monoclinic HfO₂ (P2₁/c), Si substituting for Hf paired with Zr substituting for Hf, charge -1, spin 1/2, about C1 symmetry, nucleus: O with 3 Hf at 2.05 to 2.15 Å, 2.75 Å from the atom with the most spin by PBEsol on HSE06 geometries → isotropic ¹⁷O hyperfine coupling a -27.6 MHz, axial ¹⁷O hyperfine coupling b (A∥ = a + 2b) -2.74 MHz, quadrupole coupling eQVzz/h of ¹⁷O -0.97 MHz, net spin on the atom (in its Voronoi cell) 0.036 electrons